1. theta-Al2O3 (C2/m), (100) surface, 11.5 Å film: HSE06@PBE computed minimum direct band gap 6.369 eV [measured: bulk Al2O3 (α, R-3c): band gap = 8.8 eV (300 K)]
2. thortveitite (Sc2Si2O7), (1 1 0) slab, 15.4 Å film: PBE computed minimum direct band gap 4.025 eV